{"formula": "alpha-Al2O3", "sg": "R-3c", "case": "Co on Al's site, net spin 3 μB at charge -1 and 2 μB at charge -2", "xc": "DD-r2SCAN", "remark": "such values missed their lab check", "Eem for electron capture at q = -1 (vertical, if radiative) [eV]": 0.90, "vertical excitation energy from the defect level to the CBM, initial charge state -2 [eV]": 3.23, "vertical photoluminescence energy for hole capture at charge -2 [eV]": 6.92, "vertical excitation energy from the VBM to the defect level, initial charge state -1 [eV]": 9.25}
{"formula": "subsurface N interstitial in Si/Ti-terminated C54-TiSi2(131)", "case": "axes a < b < c, the most weakly bound atom of an adsorbed layer of 5.4 N atoms/nm² (4 per cell), with the others left on the surface, most stable site 2.15 to 4.3 Å deep", "xc": "RPBE on rescaled rev-vdW-DF2 geometries", "remark": "the same calculation in rev-vdW-DF2 missed its lab check on pure metals", "relative energy vs. surface N [eV]": 1.85}
{"formula": "Ni3Si", "sg": "Pm-3m", "case": "Rh impurity, Δμi ≤ 0 and vacancy E_f ≥ 0 as the only bounds on the rich limits, no limits from other compounds", "xc": "RPBE on r2SCAN geometries", "remark": "not checked against measurements", "activation energy for interstitial diffusion at equilibrium under Ni-rich conditions, referenced to the most stable site [eV]": 4.12, "activation energy for interstitial diffusion at equilibrium under Si-rich conditions, referenced to the most stable site [eV]": 4.69}
{"formula": "Ge(111), with one Cl on each top Ge atom", "case": "recoil ejection of GeCl from the surface, kick along the outward normal to the group GeCl as a whole, which has 3 Ge-Ge bonds to the surface and whose Ge lies 2.16 Å below the highest atom, 1.25 nm² cell at 0 K", "xc": "r2SCAN molecular dynamics", "remark": "not checked against measurements", "estimated residual outward kinetic energy of GeCl after escape, for a recoil energy of 5.81 eV [eV]": 0.02, "estimated residual outward kinetic energy of GeCl after escape, for a recoil energy of 6.13 eV [eV]": 0.37, "estimated residual outward kinetic energy of GeCl after escape, for a recoil energy of 6.958 eV [eV]": 1.26}
{"formula": "aqueous [In(C2H3O2)3(H2O)3]", "case": "octahedral, singlet, ligand bound by 3 carboxyl O; ligand, in any protonation state: acetate", "xc": "B3LYP-D4/C-PCM with no outer waters", "highest ν_harm [1/cm]": 3777}
{"formula": "β-Ga2O3", "sg": "C2/m", "case": "substitutional carbon on the oxygen site, charge -1, spin 1/2, on the O site with 3 Ga at a mean 1.87 Å, about Cs symmetry, nucleus: Ga with 1 C at 1.90 Å and 5 O at 1.97 to 2.24 Å, 1.9 Å from the atom with the most spin", "xc": "r2SCAN on HSE06 geometries", "⁶⁹Ga nuclear quadrupole coupling eQV_zz/h [MHz]": -60.8, "spin-up minus spin-down electron count in the atom's Voronoi cell [electrons]": 0.003}
{"formula": "amorphous In-Ga-Zn oxide (In:Ga:Zn = 1:2:1)", "case": "Ga atom (bonded to 6 O; 3.96 Å from the defect) at an O vacancy holding one H (charge +1; as H on metal; the missing O was bonded to 2 Ga and 1 Zn; nearest metals Ga at 1.7 Å, Zn at 2.2 Å, Ga at 2.9 Å, Ga at 3.0 Å and Zn at 3.3 Å)", "xc": "r2SCAN meta-GGA", "remark": "such values missed their lab check; a learned potential made the glass; includes a lasting rearrangement of the glass", "C_Q(⁷¹Ga) [MHz]": 12.1, "quadrupolar asymmetry": 0.78}
{"formula": "cubic CaF2", "case": "substitutional beryllium on the calcium site", "xc": "r2SCAN meta-GGA", "minimum Be–F interatomic distance in charge state 0 [angstrom]": 1.57, "off-center distance of the Be dopant, charge state 0 [angstrom]": 1.03, "minimum Be–F interatomic distance in charge state -2 [angstrom]": 1.56, "off-center distance of the Be dopant, charge state -2 [angstrom]": 1.25}
{"formula": "reaction Cu(acac)2(g) + CH3CH2OH(g) → Cu(s) + 2 Hacac(g) + CH3CHO(g)", "case": "Hacac: acetylacetone (enol), acac: acetylacetonate", "xc": "ωB97M(2) with measured sublimation enthalpies", "remark": "the same calculation in ωB97M-V missed its lab check", "reaction enthalpy at 298 K [eV]": -0.21}
{"formula": "gaseous SnF4(NH3)", "case": "name: amminetetrafluorotin", "xc": "G0W0@ωB97X-D3(BJ)//ωB97X-D3(BJ)", "remark": "not checked against measurements", "BE of occupied level 8 (levels counted from the highest, degeneracies grouped) [eV]": 19.6, "BE of occupied level 9 (levels counted from the highest, degeneracies grouped) [eV]": 30.6, "BE of occupied level 10 (levels counted from the highest, degeneracies grouped) [eV]": 35.6, "BE of occupied level 11 (levels counted from the highest, degeneracies grouped) [eV]": 36.2}
{"formula": "OH-terminated α-cristobalite SiO2(101) with 4.9 single Si-OH groups per nm²", "case": "band of the umbrella of CH3 bonded to C (mixed with the wag of CH2 bonded to C and O; 3 modes per cell) at the reacting site after the step O-H* + Hf(OEt)4 → O-Hf(OEt)3* + EtOH, 1.6 nm² surface cell", "xc": "rev-vdW-DF2", "remark": "such values missed their lab check in r2SCAN+rVV10; the product may have lower forms", "harmonic vibrational frequency (intensity-weighted average) [1/cm]": 1342}
{"formula": "amorphous indium gallium oxide with an atomic In:Ga ratio of 1:5", "case": "O atom (of a hydroxyl; neighbours Ga at 2.07 Å (which has 5 O), In at 2.24 Å (6 O), In at 2.26 Å (6 O); H at 0.978 Å; 0.98 Å from the defect) at interstitial H (charge +1; as a hydroxyl; nearest metals In at 2.4 Å, Ga at 2.5 Å, In at 2.6 Å, Ga at 3.0 Å and Ga at 3.4 Å), broadened by 1 eV, energy scale aligned to the experimental peak of ZnO", "xc": "r2SCAN with half a core hole", "remark": "not checked against measurements; a learned potential made the glass", "O K-edge absorption cross section at the 1st of 4 peaks [Mb]": 0.89, "σ_abs at O K-edge peak 2 of 4 [Mb]": 0.98, "maximum cross-section of the 3rd of 4 peaks in the O K-edge absorption spectrum [Mb]": 1.08, "maximum cross-section of the 4th of 4 peaks in the O K-edge absorption spectrum [Mb]": 1.07}
{"formula": "hafnon (HfSiO4)", "case": "substitutional gadolinium on the silicon site", "xc": "HSE06 hybrid DFT", "minimum Gd–O interatomic distance in charge state +3 [angstrom]": 2.01, "off-center distance of the Gd dopant, charge state +3 [angstrom]": 1.54, "minimum Gd–O interatomic distance in charge state +2 [angstrom]": 2.05, "off-center distance of the Gd dopant, charge state +2 [angstrom]": 1.36, "minimum Gd–O interatomic distance in charge state +1 [angstrom]": 2.03, "off-center distance of the Gd dopant, charge state +1 [angstrom]": 0.69}
{"formula": "OH/H-terminated Si(100)-(2×1) (one of each per dimer, all OH on the same side of the dimer row)", "case": "C atom (in a molecule with no bond to the surface; bonded to N and 2 C; C-N 1.37 Å, C-C 1.40 to 1.41 Å) of intact adsorbed benzotriazole, adsorbed at a surface density of 0.85 × 10¹⁴ per cm²", "xc": "PBEsol ΔSCF on r2SCAN+rVV10 geometries", "remark": "its lab check passed, but had no case like this; the surface is metastable, as it has a lower form", "EB(C 1s) (adsorbate-free surface E_vac = 0, calibrated to one experimental line) [eV]": 290.80}
{"formula": "polar orthorhombic (Pca21) HfO2 with Pr on 6.25% of the cation sites and compensating vacancies on 1.56% of the O sites", "case": "cell relaxed to zero stress, single Hf30Pr2O63 SQS, all units switched together through Pbcm, oxygen penetrating the cation planes", "xc": "DFT (PBEsol)", "remark": "the same calculation in r2SCAN+rVV10 missed its lab check; real films switch at far lower fields", "intrinsic Ec from the steepest slope of the path (forward) [MV/cm]": 18.1, "homogeneous-switching coercive field from the path's steepest slope, backward [MV/cm]": 18.0}
{"formula": "pristine InP(110) surface", "case": "etch step SOCl2(g) → 2 Cl (each on 1 In) + SO (on 1 In and 1 P) (SOCl2 breaking its S-Cl bond), 1.47 nm² supercell", "xc": "r2SCAN+rVV10", "remark": "not checked against measurements; a lower path may exist", "activation energy Ea, referenced to the adsorbed state [eV]": 0.08, "ETS relative to the separated reactants [eV]": -0.52, "activation barrier in the reverse direction [eV]": 1.85, "overall barrier (largest rise from any state to a later one) [eV]": 0.08}